DFT results

DFT (PBEsol) predicts that PbAl2HfO6 [R32] has an electron effective mass m* of 0.86 m₀.
HSEsol predicts that GaScAl2O6 [Pmma] (Pmma ordering, 67% unlike pairs) has a computed electronic band gap of 3.9 eV.
HSE03 predicts that SnC [P63mc] (+3% uniaxial strain along [1-100], other dimensions held) has a computed electronic band gap of 1.3 eV.
optB88-vdW predicts that PtPdSi [P63/mmc] has a cell volume per atom of 15 Å^3/atom.
DFT (PBEsol) gives ZrO2 [Pca21] (-2% biaxial strain parallel to (001)) an electron effective mass m* of 1.12 m₀.
RPBE gives Zr3VN4 [Pm-3m] (-0.5% biaxial strain parallel to (001)) a magnetic moment per atom of 0.0 μB/atom.
DFT (PBEsol) predicts that Sc2InN3 [I4/mmm] has a unit cell dimension a of 3.201 Å, a unit-cell parameter c of 13.69 Å, a ρ of 5.842 g/cm3 and an avg. NN distance rNN of 2.217 Å.
DFT (PBEsol) gives YGe2SbTe5 [P3m1] (P3m1 order with 10% unlike pairs) (remark: doubtful: it includes the strain energy of another functional's geometry) an E_form of -0.4 eV/atom.